Computed values

## Sn on Zn's site with added H near the interface of amorphous Al2O3 on ZnO(11-20), at a depth of 2.3 Å in the ZnO from interface 1
HSE results
remark: one site in one model; a metastable level; this method missed its lab check
(+2/+1) charge transition level above the VBM of ZnO: 1.72 eV

## amorphous oxide of In and Zn in the atomic ratio 2:1, Zn atom (neighbours O at 1.92, 1.94, 1.96 and 2.09 Å; nearest metal Zn at 2.97 Å; 2.47 Å from the defect) at interstitial H (charge +1; as a hydroxyl; nearest metals Zn at 2.4 Å, Zn at 2.5 Å, Zn at 2.5 Å, In at 2.8 Å and Zn at 2.9 Å)
LAK ΔSCF on r²SCAN geometries results
remark: not checked against measurements; a learned potential made the glass; without the cell's charged background, about 0.2 eV higher per unit of positive charge
Zn 2p core-level shift (CLS) from the mean Zn binding energy in the pristine film: 0.25 eV

## Si3H8 adsorbed on the Si-terminated (011) surface of MnP-type RhSi (axes b < a < c) with 7.6 Cl per nm² adsorbed beforehand, 1.58 nm² surface supercell
RPBE//rev-vdW-DF2 results
remark: the same calculation in rev-vdW-DF2 missed its lab check on clean surfaces; an adsorbed state may be short-lived; it may split as it lands; it binds differently on the clean surface
change in adsorption energy relative to the clean surface (positive = weaker binding): 0.03 eV

## freestanding (001)-oriented Hf0.5Zr0.5O2 thin film 6 cation layers thick, cut from the ferroelectric orthorhombic Pca2_1 phase, polarization along the c axis, alternating Hf/Zr layers, per 26 Å² surface cell: 1 adsorbed H2O per side, 1 H⁺ moved from the positive to the negative side
r²SCAN on r²SCAN+rVV10 geometries results
remark: not checked against measurements; rough, as the bare film leaves this phase
ΔE_ads per cell for H2O on the clean film (negative for exothermic adsorption): -2.495 eV